Computed values

cubic PbCoRhTi in F-43m, No. 216 by HSE06 (remark: not the ground state) -> bulk modulus 163 GPa
monoclinic SnAgAu4 in C2/m, No. 12 by PET-MAD-S 1.6 (machine-learned potential) -> shear modulus (Hill average) 12.83 GPa, Young's modulus (Hill average) 36.93 GPa, Poisson's ratio (Hill average) 0.439, longitudinal speed of sound in a polycrystal 2.789 km/s, transverse speed of sound in a polycrystal 0.922 km/s, elastic Debye temperature 117.9 K
monoclinic Al2Se3S2 in Cm, No. 8, +1% axial strain in the [010] direction by HSE06 -> electron effective mass 0.61 electron masses
monoclinic CoFe2Pt3 in Pm, No. 6, at the lattice parameters of Mn3Fe2Co by PBEsol -> density of states within about 0.2 eV of the Fermi level 1.339 states/eV per atom, spin polarisation near the Fermi level 30.72 %, largest spin moment on one atom 1.529 μB